Calculated properties

Q: What does r²SCAN give for CsSn4O8 (space group I4/m)?
A: The reflection dip wavelength λ_dip is 660 nm and the reflectivity at the dip wavelength is 2 %.

Q: What does r²SCAN give for ScTaP2 (space group R3m)?
A: The reflection dip wavelength λ_dip is 450 nm and the reflectivity at the dip wavelength is 40 %.

Task: estimate the r²SCAN result for Ti4Fe2O (space group Fd-3m).
Answer: reflection dip wavelength λ_dip 550 nm and reflectivity at the dip wavelength 51 %

Q: What does r²SCAN+U give for La3NiAl2O9 (space group P-3m1)?
A: The reflection dip wavelength λ_dip is 690 nm and the reflectivity at the dip wavelength is 8 %.

Task: estimate the r²SCAN result for La2ZrPt4Ge3 (space group P-4m2).
Answer: reflection dip wavelength λ_dip 560 nm and reflectivity at the dip wavelength 41 %

Q: What does r²SCAN give for ScC (scandium monocarbide) (space group Pnma)?
A: The reflection dip wavelength λ_dip is 440 nm and the reflectivity at the dip wavelength is 27 %.

Task: estimate the r²SCAN result for ScHfIrPd (space group F-43m).
Answer: reflection dip wavelength λ_dip 470 nm and reflectivity at the dip wavelength 28 %

Q: What does r²SCAN+rVV10 give for BaCu2BiSb (space group P4/nmm)?
A: The reflection dip wavelength λ_dip is 700 nm and the reflectivity at the dip wavelength is 35 %.

Task: estimate the r²SCAN result for MgPt6In (space group P4/mmm).
Answer: reflection dip wavelength λ_dip 660 nm and reflectivity at the dip wavelength 57 %

Task: estimate the r²SCAN result for MgPdCuAl (space group F-43m).
Answer: reflection dip wavelength λ_dip 520 nm and reflectivity at the dip wavelength 27 %

Q: What does r²SCAN give for Sr2Rh4ZnAs3 (space group P-4m2)?
A: The reflection dip wavelength λ_dip is 630 nm and the reflectivity at the dip wavelength is 51 %.

Task: estimate the r²SCAN result for MgNi4Si6 (space group I-42m).
Answer: reflection dip wavelength λ_dip 570 nm and reflectivity at the dip wavelength 43 %

Q: What does r²SCAN give for MgMnCu4Ga2 (space group P4/mmm)?
A: The reflection dip wavelength λ_dip is 530 nm and the reflectivity at the dip wavelength is 49 %.

Task: estimate the r²SCAN result for MoSi2-type Hf2Cu (space group I4/mmm).
Answer: reflection dip wavelength λ_dip 620 nm and reflectivity at the dip wavelength 50 %

Task: estimate the r²SCAN result for HfTiAs2Te2 (space group Imm2).
Answer: reflection dip wavelength λ_dip 530 nm and reflectivity at the dip wavelength 46 %

Task: estimate the r²SCAN result for Sc3Ga4 (space group I4/mmm).
Answer: reflection dip wavelength λ_dip 520 nm and reflectivity at the dip wavelength 44 %

Task: estimate the r²SCAN result for ScZr2NbO (space group P4/mmm).
Answer: reflection dip wavelength λ_dip 450 nm and reflectivity at the dip wavelength 52 %

Q: What does r²SCAN give for ScZrGa6 (space group P4/mmm)?
A: The reflection dip wavelength λ_dip is 660 nm and the reflectivity at the dip wavelength is 59 %.

Q: What does r²SCAN give for IrInSn (space group F-43m)?
A: The reflection dip wavelength λ_dip is 620 nm and the reflectivity at the dip wavelength is 40 %.

Task: estimate the r²SCAN+rVV10 result for BaCaIr2Si2 (space group P4mm).
Answer: reflection dip wavelength λ_dip 400 nm and reflectivity at the dip wavelength 30 %

Task: estimate the r²SCAN result for BaPd3Al5 (space group Cmcm).
Answer: reflection dip wavelength λ_dip 420 nm and reflectivity at the dip wavelength 41 %

Q: What does r²SCAN give for Zr6Rh16Si7 (space group Fm-3m)?
A: The reflection dip wavelength λ_dip is 580 nm and the reflectivity at the dip wavelength is 55 %.

Task: estimate the r²SCAN result for Ti2Zn3In3 (space group Pmmm).
Answer: reflection dip wavelength λ_dip 450 nm and reflectivity at the dip wavelength 41 %

Q: What does r²SCAN give for Y2Ru2Zn (space group Immm)?
A: The reflection dip wavelength λ_dip is 530 nm and the reflectivity at the dip wavelength is 50 %.

Task: estimate the r²SCAN result for Rh2GaAl (space group P4/mmm).
Answer: reflection dip wavelength λ_dip 550 nm and reflectivity at the dip wavelength 41 %

Task: estimate the r²SCAN+rVV10 result for Au2P2Se6 (space group C2/m).
Answer: reflection dip wavelength λ_dip 650 nm and reflectivity at the dip wavelength 26 %

Q: What does r²SCAN+rVV10 give for HfSnSe4 (space group C2/m)?
A: The reflection dip wavelength λ_dip is 450 nm and the reflectivity at the dip wavelength is 26 %.

Q: What does r²SCAN give for Mg13Ir3 (space group R-3c)?
A: The reflection dip wavelength λ_dip is 660 nm and the reflectivity at the dip wavelength is 50 %.

Task: estimate the r²SCAN result for Sc2NiAg (space group P4/mmm).
Answer: reflection dip wavelength λ_dip 430 nm and reflectivity at the dip wavelength 36 %

Q: What does r²SCAN+rVV10 give for Rb4AuBr7 (space group C2/m)?
A: The reflection dip wavelength λ_dip is 420 nm and the reflectivity at the dip wavelength is 7 %.

Task: estimate the r²SCAN result for MgNi2Ga5 (space group Immm).
Answer: reflection dip wavelength λ_dip 460 nm and reflectivity at the dip wavelength 54 %

Task: estimate the r²SCAN result for LaPt3P (space group I4mm).
Answer: reflection dip wavelength λ_dip 570 nm and reflectivity at the dip wavelength 35 %